Computed values

crystal  theory  remark  result
single silver adatom at an A-type step, with its square microfacet, on Al(111)  transition-state theory on r2SCAN+rVV10  this method missed its lab check on barriers; only a scale, as the barrier is under 3 kT  per-path rate constant for interlayer hopping down the step at 400 °C 1.2e+11 s⁻¹
single Pd adatom at a densely packed step edge of Au(100)  transition-state theory on RPBE with r2SCAN+rVV10's prefactor  the same calculation in r2SCAN+rVV10 missed its lab check on barriers  per-path rate constant for interlayer hopping down the step at 25 °C 0.0021 s⁻¹; per-path rate constant for interlayer hopping down the step at 100 °C 2.4 s⁻¹; per-path rate constant for interlayer hopping down the step at 250 °C 7100 s⁻¹; per-path rate constant for interlayer hopping down the step at 400 °C 600000 s⁻¹
single Nb adatom at a densely packed step edge of Pt(100)  transition-state theory on PBEsol with r2SCAN+rVV10's prefactor  the same calculation in r2SCAN+rVV10 missed its lab check on barriers; the adatom is metastable, as it's lower once it enters or rearranges the surface  per-path rate constant for interlayer hopping down the step at 25 °C 4e-24 s⁻¹; per-path rate constant for interlayer hopping down the step at 100 °C 6.9e-17 s⁻¹; per-path rate constant for interlayer hopping down the step at 250 °C 1.2e-08 s⁻¹; per-path rate constant for interlayer hopping down the step at 400 °C 0.00045 s⁻¹